| Crystal | System | Theory | Shortest bond from adsorbate C to surface Cu [Å] | Largest change in C-C bond length on adsorption [Å] |
|---|---|---|---|---|
| MeCpH adsorbed on bare Cu(111) | adsorbed without dissociation, 1.14/nm² | r²SCAN+rVV10 | 2.23 | 0.043 |